Simulation summary

| Crystal | Symmetry | System | Method | Remark | Result |
|---|---|---|---|---|---|
| Ag4Al5 | C2/m | Mg substituting for Ag (next to 5 Ag and 7 Al), 1 in 12 | DFT-r2SCAN | - | electronic density of states near the Fermi level (within about 0.4 eV) 0.313 states/eV per atom |
| Rb2KRhCl6 | P-3m1 | - | DFT-PBEsol | - | Voigt–Reuss–Hill shear modulus 6.36 GPa; Hill-averaged Young's modulus 15.54 GPa; C11 20.24 GPa; C12 5.63 GPa; C13 2.49 GPa |
| HfMn3Pt12 | P4/mmm | neutral Mn-on-Pt antisite (site 4 of 5), 32-atom cell, from the pure elements | r²SCAN+rVV10 | doubtful: it includes the strain energy of another functional's geometry | defect formation energy -0.10 eV |
| MgNbCo$_2$ | Fm$\bar{3}$m, #225 | (110) slab, 6.3 Å thick | DFT-r2SCAN | - | specific surface energy 2.15 J/m² |
| YNi2CuGa4 | R-3m | (11-20) surface, 8.1 Å film | HSEsol | - | electron work function 4.35 eV |
| Ga$_2$AlPSb$_2$ | Cm, #8 | arsenic atom occupying an antimony lattice site (AsSb), 1 out of 10 | DFT-PBEsol | - | substitutional energy -0.41 eV |
| BaMnP | P4/nmm, #129 | - | HSE03 | - | calculated band gap 0.00 eV |
| ordered Mg$_{0.2}$Cd$_{0.8}$Se | - | (010)-oriented slab, slab thickness ca. 9 Å, Miller indices {110} in the underlying cubic lattice, S substitution at the outermost Se positions | PBEsol+D3 | - | valence band maximum below the vacuum level 6.03 eV |